Calculated properties

| Compound | Space group | Case | Method | Hole mass (harmonic mean over directions) [m_e] |
|---|---|---|---|---|
| tetragonal Al2AsSb | P-4m2, No. 115 | external pressure of 3 GPa | WC | 0.202 |